Formula  Case  Functional  Remark  Zn 2p core-level binding energy shift relative to the Zn average in the defect-free film [eV]
indium zinc oxide (amorphous, 1 In per 3 Zn)  Zn atom (neighbours O at 1.94, 2.00 and 2.04 Å; H at 1.58 Å; nearest metal Zn at 2.95 Å; 1.58 Å from the defect) at interstitial H (charge -1; as H on metal; nearest metals Zn at 1.6 Å, In at 1.9 Å, Zn at 2.4 Å, Zn at 3.1 Å and Zn at 3.4 Å)  r²SCAN ΔSCF  not checked against measurements; a learned potential made the glass; usually not the lowest form at this charge; without the cell's charged background, about 0.2 eV higher per unit of positive charge  0.11
gallium zinc oxide (amorphous, 1 Ga per 5 Zn)  Zn atom (with a share of the trapped electrons; neighbours O at 2.05, 2.08, 2.18 and 2.42 Å; nearest metal Zn at 2.65 Å; 1.62 Å from the defect) at an O vacancy with one H 2.4 Å away (charge -1; as H on metal; the missing O was bonded to 4 Zn; the metals nearest to the vacant site are Zn at 1.6 Å, Zn at 1.6 Å, Zn at 1.8 Å, Zn at 2.3 Å and Zn at 3.2 Å)  HSE06 ΔSCF on r²SCAN geometries  not checked against measurements; a learned potential made the glass; the structure isn't a minimum in HSE06; it may ionize in a larger cell; metals trap two of the electrons, and in HSE06 such forms are almost never as stable as charge +1; without the cell's charged background, about 0.2 eV higher per unit of positive charge  -0.25
a-In–Ga–Zn–O with cation ratio In:Ga:Zn = 1:4:1  Zn atom (neighbours O at 1.99, 2.04, 2.04, 2.07 and 2.08 Å; nearest metal Ga at 2.94 Å), pristine, quenched model 5  HSE06 ΔSCF on r²SCAN geometries  not checked against measurements; a learned potential made the glass  -0.62